First-principles data

Crystal  Space group  Case  Theory  Remark  Effective mass of electrons [m_e]
rhombohedral ordered AgCa0.5Sr0.5Cl3  #146  -  r²SCAN  -  0.43
monoclinic Rb2Ra2S2O  #8  -  r²SCAN  -  0.43
triclinic InS3  #1  -  rVV10  -  0.38
rhombohedral BeCd3Te3Se  #160  -  r²SCAN  -  0.13
tetragonal Ba3PtO4  #139  -  AM05  doubtful  0.50
tetragonal Sr2InO3H  #107  -  TASK  -  0.55
monoclinic Be4SO3  #8  -  r²SCAN  -  0.53
tetragonal CdZn2S3  #119  +2.25% biaxial strain in the (001) plane  AM05+U  -  0.16
triclinic GaBiSSe3  #1  -  DFT-LDA  doubtful  0.29
rhombohedral Ca2GeI6  #166  -  HSE06+D3(BJ)  -  0.35
Cu2MnSiSe2Te2  Fmm2  -  PBEsol+U  -  0.11
rhombohedral RbInC2O6  #148  -  GGA-PBEsol  doubtful  0.88
rhombohedral ordered Cd0.4Zn0.6Te  #160  -  GGA-PBEsol  -  0.07
monoclinic ordered Na0.5Li0.5CdI3  #8  -  r²SCAN  -  0.34
monoclinic ordered Mg0.5Hg0.5Te0.5Se0.5  #8  -  GGA-PBEsol  -  0.07
monoclinic ordered Cd0.4Zn0.6S0.2Se0.8  #8  -  GGA-PBEsol  -  0.09
Pb2Zn2Se3Te  Cm  -  GGA-PBEsol  doubtful  0.22
triclinic NiSe6Br2  #2  -  GGA-PBEsol  doubtful  0.83
SnMg3SeTe3  Pmm2  -  rMGGAC  -  0.50
orthorhombic ordered Cs0.5K0.25Rb0.25AuSe  #44  -  r2SCAN+D3(BJ)  -  0.46
cubic InMgF3  #221  -  GGA-PBEsol  -  0.39
orthorhombic LiTlI2  #63  -  WC  -  0.41
tetragonal Rb4GaBr5  #79  -  LAK  -  0.76
cubic HfAuIn  #216  -  GGA-PBEsol  -  0.30